DFT results

PBEsol gives SnCdSeTe(11-20) [R3m] (film 4.3 angstroms in thickness) an electron affinity χ of 3.68 eV. PBE0@PBE predicts that trirutile-type magnesium ditantalate(001) (film 18.4 angstroms in thickness) has an electron affinity χ of 3.77 eV. PBEsol gives TlBiSeTe(11-20) [R3m] (film 6.6 angstroms in thickness) an electron affinity χ of 4.16 eV. r²SCAN predicts that the (100) face of hafnium(IV) oxide (HfO2) [P42/nmc] (film 9.0 angstroms in thickness) has an electron affinity χ of 1.69 eV. When HfO2 (phase not stated) is measured, the electron affinity is 2.5 eV. PBE predicts that the (010) face of silicon(IV) oxide (SiO2) [Pna21] (film 14.1 angstroms in thickness) has an electron affinity χ of 4.18 eV. Experimentally, SiO2 (phase not stated) has an electron affinity of 0.9 eV. PBEsol predicts that GaAlNP(11-20) [R3m] (film 7.1 angstroms in thickness) has an electron affinity χ of 4.50 eV. revPBE predicts that the (11-20) face of lithium aluminum disulfide (LiAlS2) [P3m1] (film 11.3 angstroms in thickness) has an electron affinity χ of 3.52 eV. PBEsol gives rock salt sodium iodide(110) (film 4.5 angstroms in thickness) an electron affinity χ of 2.33 eV. In experiments on NaI (Fm-3m), the electron affinity is 1.5 eV.